Task: estimate the PBEsol result for the (010) surface of Ga2SSe2 [Cm] (7.5 Å film).
Answer: E_vac − E_VBM 5.96 eV

Task: estimate the r²SCAN+D4 result for the (100) surface of FrAuSe [Cmcm] (14.6 Å film).
Answer: E_vac − E_VBM 4.14 eV

Q: What does HSE06 give for the (100) surface of Rb2NaZrOF5 [I4mm] (6.1 Å film)?
A: The E_vac − E_VBM is 7.21 eV.

Q: What does r²SCAN give for a 2D slab of Pt2S2Se4Sn [C2/m] (1-layer)?
A: The E_vac − E_VBM is 6.19 eV.

Task: estimate the LDA result for a 2D slab of Sb3ScSe4Te2 (remark: doubtful).
Answer: E_vac − E_VBM 5.91 eV

Q: What does WC give for a (10-10)-oriented CsKNa2Te2 surface [P-3m1] (13.9 Å thick film)?
A: The E_vac − E_VBM is 3.65 eV.

Task: estimate the PBEsol result for a (11-20)-oriented BiLaPt surface [P6_3mc] (7.1 Å thick film).
Answer: E_vac − E_VBM 3.69 eV

Task: estimate the SG4 result for a (10-10)-oriented 2H-AgAlO2 surface (5.0 Å thick film).
Answer: E_vac − E_VBM 4.95 eV